Simulation summary

FeCoIn [I4mm] was studied in SevenNet-0 (machine-learned potential) (remark: doubtful: it relaxed to a cell whose proportions differ from the given one's by over 8%), where its cell volume per atom equals 14.7 Å3/atom.